First-principles data

r2SCAN gives the (110) surface plane of CoPt$_{4}$Ni (space group #123) (5.7-Å-thick slab) (remark: doubtful) an electron work function of 5.35 eV. r2SCAN predicts that the (100) surface of CuSn2 (space group Pnma) (5.3 Å film) has an electron work function of 4.24 eV. LDA gives the (100) surface plane of Co$_{2}$Pt (space group #62) (10.3-Å-thick slab) an electron work function of 4.85 eV. r2SCAN gives the (11-20) surface of VTa2NbC4 (space group R-3m) (4.6 Å film) an electron work function of 4.10 eV. mBEEF predicts that the (100) surface of MoPt3 (space group I4/mmm) (7.7 Å film) has an electron work function of 5.47 eV. SG4 gives the (100) surface of CaPtCuGa2 (space group P4/nmm) (4.3 Å film) an electron work function of 3.12 eV. LDA gives the (100) surface plane of CaMnRuGe$_{2}$ (space group #119) (8.0-Å-thick slab) an electron work function of 4.28 eV. PBEsol gives the (010) surface plane of NbCo (space group #62) (5.9-Å-thick slab) an electron work function of 4.55 eV.